Simulation summary

PtNiGa2 [P4/mmm], (110) surface, 4.2 Å film | LDA | WF 5.14 eV
NbRu2Al [P4/mmm], (1 1 0) surface plane, 8.7 Å thick film | PBE (remark: doubtful: it includes the strain energy of another functional's geometry) | surface energy 2.15 J m⁻²
WC-type ZrTe | LDA | D(E) averaged from about 0.4 eV below to about 0.4 eV above EF 0.298 states/eV per atom | polycrystalline shear modulus in the Voigt-Reuss-Hill approximation 64.62 GPa | Hill Young's modulus EH 162.2 GPa | elastic constant C11 150.3 GPa | elastic constant C12 68.21 GPa | elastic constant C13 92.24 GPa
ordered Sn0.5Ge0.5 [P3m1], substitutional bismuth impurity at the tin site (BiSn) (next to 4 Sn), sublattice concentration 1/12 | r²SCAN | D(E) averaged from about 0.4 eV below to about 0.4 eV above EF 0.152 states/eV per atom